Calculated properties

Crystal	Symmetry	Theory	E_form [eV/atom]
InGeS3	#148	r²SCAN+rVV10	-0.57